1. CuTa2V3 (R-3m): GGA-PBEsol mean atomic volume 14.3 A^3/atom
2. Au6CoFe2Zr3 (C2/m), in the Zr3Ir6Fe2Co lattice: PET-OMat-S (machine-learned potential) (remark: without LO-TO splitting) highest phonon wavenumber at q = 0 (without LO–TO splitting) 272 1/cm
3. RbAuC2 (P42/mmc): PET-OMat-S (machine-learned potential) mean atomic volume 28.5 A^3/atom
4. OSe2VY (C2/m): MS0 largest single-site spin moment (m_max) 1.898 μB